DFT results

DLPNO-CCSD(T)/CBS//B3LYP-D4 plus ωB97M-V/SMD solvation predicts that H2O2 + Ti(OH)2(OOH)(NHTi(OH)3) → Ti(OH)2(OOH)2 + Ti(OH)3(NH2) (in water) (undissociated solutes at 1 mol L⁻¹ in pure water, no explicit solvent molecules) (remark: checked against only a few measurements) has a Gibbs free energy change for the reaction at 25 °C of -68.7 kJ mol⁻¹.